First-principles data

[HSE03] GdOCl (P4/nmm), (100) surface, 5.8 Å film: maximum local spin moment = 6.933 μB
[HSEsol] MnCaF6 (C2/m, no. 12), (1 0 0) face, film thickness 3.9 Å (remark: doubtful: the result may have an error that comes from the set-up or the analysis): maximum local spin moment = 2.592 μB
[DFT-PBEsol] Ga2V2O7 (C2/m), (010) surface, 8.5 Å film: maximum local spin moment = 0.756 μB
[DFT-r2SCAN] AgTl2VCl6, (10-10) film, about 12 Å thick (on the ordered crystal's own axes), with F for the outermost Cl: maximum local spin moment = 1.555 μB
[PBEsol+SOC] Pt3Tm (Pm-3m, no. 221), (1 1 1) face, film thickness 4.7 Å: maximum local spin moment = 1.336 μB, magnitude of the largest atomic orbital magnetic moment = 2.567 μB
[r²SCAN+D3(BJ)] wolframite-type WMgO4 (P2/c, no. 13), Br(O) (next to 1 W), substituted fraction x = 1/16 (remark: doubtful: differences from other cells or methods may come from unequal k-meshes, smearings or other settings): maximum local spin moment = 0.421 μB
[DFT-HSE06] VHfO4 (Pmmm, no. 47), (0 0 1) face, film thickness 10.0 Å: maximum local spin moment = 0.890 μB
[DFT-PBEsol] VNbO4 (I41/a), (001) surface, 5.1 Å film: maximum local spin moment = 1.327 μB
[DFT (LDA)] InFeB2O6 (R-3) (remark: not the ground state): maximum local spin moment = 4.004 μB
[PBEsol+SOC] NdP5 (P2_1/m, no. 11): maximum local spin moment = 2.926 μB, magnitude of the largest atomic orbital magnetic moment = 1.887 μB
[DFT-r2SCAN] CrCuSr2O3S (P4/nmm, no. 129), (1 0 0) face, film thickness 7.7 Å: maximum local spin moment = 2.464 μB
[DFT-r2SCAN] BaGd2PdO5 (P4/mbm): maximum local spin moment = 6.907 μB